First-principles data

| Compound | Symmetry | Functional | Remark | Result |
|---|---|---|---|---|
| MgHgTe2 | P-4m2 | PET-OMAD-S (machine-learned potential) | - | polycrystalline shear modulus in the Voigt-Reuss-Hill approximation 8.53 GPa; E<sub>Hill</sub> 23.76 GPa; largest normal-mode wavenumber at the simulation cell's Brillouin-zone center 244.9 1/cm; formation energy referenced to the F-43m phases of HgTe and MgTe 13.63 meV per atom; VRH Poisson's ratio 0.392; longitudinal sound velocity v<sub>l</sub> (polycrystalline) 2.859 km s⁻¹ |
| BiCdRbF<sub>6</sub> | P312 | DFT-PBEsol | - | polycrystalline shear modulus in the Voigt-Reuss-Hill approximation 8.70 GPa; E<sub>Hill</sub> 23.17 GPa; elastic constant C<sub>11</sub> 50.84 GPa; elastic constant C<sub>12</sub> 33.59 GPa; elastic constant C<sub>13</sub> 15.77 GPa |
| W<sub>2</sub>TaB<sub>6</sub> | R-3m | PET-OMAD-S (machine-learned potential) | - | polycrystalline shear modulus in the Voigt-Reuss-Hill approximation 160.0 GPa; E<sub>Hill</sub> 405.5 GPa; largest normal-mode wavenumber at the simulation cell's Brillouin-zone center 879.9 1/cm; VRH Poisson's ratio 0.267; longitudinal sound velocity v<sub>l</sub> (polycrystalline) 6.259 km s⁻¹; v<sub>t</sub> (polycrystal) 3.530 km s⁻¹ |
| TaTiGe | I4/mmm | MACE-MPA-0 (machine-learned potential) | - | polycrystalline shear modulus in the Voigt-Reuss-Hill approximation 43.18 GPa; E<sub>Hill</sub> 118.4 GPa; elastic constant C<sub>11</sub> 170.0 GPa; elastic constant C<sub>12</sub> 162.7 GPa; elastic constant C<sub>13</sub> 103.8 GPa; elastic constant C<sub>33</sub> 309.8 GPa |
| ZnPb<sub>6</sub>Se<sub>7</sub> | I4/mmm | SevenNet-0 (machine-learned potential) | - | polycrystalline shear modulus in the Voigt-Reuss-Hill approximation 16.58 GPa; E<sub>Hill</sub> 42.84 GPa; elastic constant C<sub>11</sub> 61.91 GPa; elastic constant C<sub>12</sub> 38.81 GPa; elastic constant C<sub>13</sub> 7.55 GPa; elastic constant C<sub>33</sub> 78.43 GPa |
| BaNb<sub>2</sub>O<sub>6</sub> (barium metaniobate) | Pbam | PET-OMat-S+D3(BJ) (machine-learned potential) | - | polycrystalline shear modulus in the Voigt-Reuss-Hill approximation 56.17 GPa; E<sub>Hill</sub> 145.2 GPa; VRH Poisson's ratio 0.293; longitudinal sound velocity v<sub>l</sub> (polycrystalline) 5.947 km s⁻¹; v<sub>t</sub> (polycrystal) 3.218 km s⁻¹; Debye temperature Θ<sub>D</sub> from the average sound velocity 440.9 K |
| B<sub>4</sub>NP<sub>3</sub> | P3m1 | MACE-MPA-0 (machine-learned potential) | - | polycrystalline shear modulus in the Voigt-Reuss-Hill approximation 94.75 GPa; E<sub>Hill</sub> 238.9 GPa; elastic constant C<sub>11</sub> 297.7 GPa; elastic constant C<sub>12</sub> 112.8 GPa; elastic constant C<sub>13</sub> 71.43 GPa; elastic constant C<sub>33</sub> 394.2 GPa |
| Bi<sub>2</sub>Sr<sub>2</sub>Ba | P-3m1 | DFT-PBEsol | doubtful: it relaxed to a cell whose proportions differ from the given one's by over 8% | polycrystalline shear modulus in the Voigt-Reuss-Hill approximation 12.90 GPa; E<sub>Hill</sub> 33.26 GPa; VRH Poisson's ratio 0.289; longitudinal sound velocity v<sub>l</sub> (polycrystalline) 2.715 km s⁻¹; v<sub>t</sub> (polycrystal) 1.478 km s⁻¹; Debye temperature Θ<sub>D</sub> from the average sound velocity 142.2 K |